Ti5Mo3Fe11 (P-6m2); DFT-r2SCAN; modulus of rigidity (G): 89 GPa; elastic modulus (E): 225 GPa
Ti2GeO6 (P321); r2SCAN+rVV10; crystal density: 4.93 g/cc; atomisation energy per atom: 6.30 eV/atom
Li6Tc3N6HF2 (P63/mcm); DFT-r2SCAN; crystal density: 4.90 g/cc; formation energy with respect to competing phases: 16 meV per atom; atomisation energy per atom: 4.54 eV/atom
Sr3MnO4 (Pmn21); DFT-r2SCAN; crystal density: 4.96 g/cc; formation energy with respect to competing phases: 55 meV per atom; atomisation energy per atom: 5.18 eV/atom